Simulation summary

formula	method	DFT band gap change on transformation to the α-NaFeO2-type structure [eV]	volume difference of the α-NaFeO2-type polymorph relative to the original structure [%]
chalcopyrite ZnSnP2	the relaxation of a second structure type (r²SCAN+rVV10)	-1.28	-17.9